Task: estimate the optB86b-vdW result for a neutral hafnium vacancy (V_Hf) in tetragonal ordered Hf0.5Zr0.5O2 (P-4m2, tetragonal) (biaxially strained by +2.4% in the (001) plane, supercell of 48 atoms, pure-element chemical potentials) (remark: doubtful: it includes the strain energy of another functional's geometry).
Answer: ΔE_f 16.38 eV

Task: estimate the GGA-PBEsol result for a neutral N interstitial in hexagonal WC (P-6m2) (under -1.5% of biaxial strain in the (0001) plane, 36-atom cell, from the pure elements).
Answer: ΔE_f 4.29 eV

Task: estimate the PBE+D3(BJ) result for a neutral selenium vacancy (V_Se) in rhombohedral Bi4Te2Se (R-3m, rhombohedral) (vs. pure elements, 28 atoms/cell).
Answer: ΔE_f 2.17 eV

Task: estimate the GGA-PBE result for a neutral cadmium-on-tin antisite defect (Cd_Sn) in stannite-type SnCdCu2Se4 (vs. pure elements, 32 atoms/cell) (remark: doubtful: it includes the strain energy of another functional's geometry).
Answer: ΔE_f 0.03 eV

Q: What does GGA-PBEsol give for a neutral copper vacancy (V_Cu) in trigonal CuScS2 (P3m1, trigonal) (vs. pure elements, 36 atoms/cell) (remark: doubtful: it includes the strain energy of another functional's geometry)?
A: The ΔE_f is 0.56 eV.

Q: What does GGA-PBEsol give for a neutral oxygen vacancy (V_O) (site 5 of 8) in monoclinic ordered Mg0.5Zn0.5O (Cm, monoclinic) (vs. pure elements, 32 atoms/cell)?
A: The ΔE_f is 4.83 eV.

Q: What does MACE-MPA-0+D3(BJ) (machine-learned potential) give for a neutral aluminum vacancy (V_Al) (next to 1 Al and 3 Se) in rhombohedral ordered AlSe0.5S0.5 (R3m, rhombohedral) (vs. pure elements, 28 atoms/cell)?
A: The ΔE_f is 1.83 eV.

Task: estimate the SCAN result for a neutral tin vacancy (V_Sn) in half-Heusler SnPtTi (vs. pure elements, 24 atoms/cell) (remark: doubtful: it includes the strain energy of another functional's geometry).
Answer: ΔE_f 4.95 eV

Task: estimate the GGA-PBEsol result for a neutral Cu interstitial in AgBiMo2O8 (I-4) (24-atom cell, from the pure elements).
Answer: ΔE_f 2.36 eV

Q: What does r²SCAN give for a neutral silicon vacancy (V_Si) (site 1 of 8) in trigonal GeSi2 (P3m1, trigonal) (48-atom cell, Ge-rich growth conditions) (remark: doubtful: it includes the strain energy of another functional's geometry)?
A: The ΔE_f is 2.86 eV.

Q: What does GGA-PBEsol give for a neutral silicon vacancy (V_Si) in tetragonal Ge2SiN4 (I-42d, tetragonal) (vs. pure elements, 28 atoms/cell)?
A: The ΔE_f is 10.76 eV.

Q: What does PBEsol+D3(BJ) give for a neutral O vacancy in RbO3Cl (R3m) (35-atom cell, from the pure elements) (remark: doubtful: it includes the strain energy of another functional's geometry)?
A: The ΔE_f is 1.08 eV.

Task: estimate the r²SCAN result for a neutral magnesium-on-zinc antisite defect (Mg_Zn) in rhombohedral ordered Mg0.5Cd0.25Zn0.25S (R3m, rhombohedral) (vs. pure elements, 32 atoms/cell).
Answer: ΔE_f -1.44 eV

Q: What does PET-OMat-S+D3(BJ) (machine-learned potential) give for a neutral zirconium vacancy (V_Zr) in trigonal ordered Hf0.5Zr0.5Se2 (P-3m1, trigonal) (vs. pure elements, 24 atoms/cell)?
A: The ΔE_f is 7.19 eV.

Task: estimate the optB88-vdW result for a neutral germanium vacancy (V_Ge) (site 2 of 5) in tetragonal ordered Ge0.8Si0.2 (I-4m2, tetragonal) (50-atom cell, Si-rich growth conditions) (remark: doubtful: it includes the strain energy of another functional's geometry).
Answer: ΔE_f 2.37 eV

Q: What does MS2 give for a neutral gallium interstitial (Ga_i) in α-Ga (vs. pure elements, 32 atoms/cell) (remark: doubtful: it includes the strain energy of another functional's geometry)?
A: The ΔE_f is 0.47 eV.

Q: What does optB88-vdW give for a neutral tungsten vacancy (V_W) (site 3 of 3) in orthorhombic W3TaSe8 (Pmm2, orthorhombic) (vs. pure elements, 24 atoms/cell) (remark: doubtful: it includes the strain energy of another functional's geometry)?
A: The ΔE_f is 3.03 eV.

Q: What does vdW-DF-cx give for a neutral Hf vacancy (site 2 of 2) in Hf3ZrO8 (I-42m) (24-atom cell, from the pure elements) (remark: doubtful: it includes the strain energy of another functional's geometry)?
A: The ΔE_f is 16.74 eV.

Task: estimate the PET-OMat-S (machine-learned potential) result for a neutral tantalum-on-yttrium antisite defect (Ta_Y) in monoclinic TaYO4 (P21, monoclinic) (vs. pure elements, 24 atoms/cell).
Answer: ΔE_f 4.40 eV

Task: estimate the LDA result for a neutral Sb-on-As antisite in Al2AsSb (R3m) (28-atom cell, from the pure elements) (remark: doubtful: it includes the strain energy of another functional's geometry).
Answer: ΔE_f 0.35 eV

Q: What does r²SCAN give for a neutral phosphorus-on-tellurium antisite defect (P_Te) in a sheet of FePTe3 (vs. pure elements, 30 atoms/cell) (remark: doubtful: it includes the strain energy of another functional's geometry)?
A: The ΔE_f is 0.38 eV.

Q: What does r²SCAN give for a neutral beryllium interstitial (Be_i) in cubic ordered BeTe0.25Se0.75 (P-43m, cubic) (vs. pure elements, 32 atoms/cell)?
A: The ΔE_f is 4.04 eV.

Q: What does MACE-MPA-0 (machine-learned potential) give for a neutral H interstitial in rock-salt ZnO (Fm-3m) (32-atom cell, Zn-rich)?
A: The ΔE_f is 1.41 eV.

Task: estimate the GGA-PBEsol result for a neutral scandium vacancy (V_Sc) (site 2 of 3) in trigonal ordered Sc0.5In0.5N (P3m1, trigonal) (vs. pure elements, 36 atoms/cell) (remark: doubtful).
Answer: ΔE_f 9.02 eV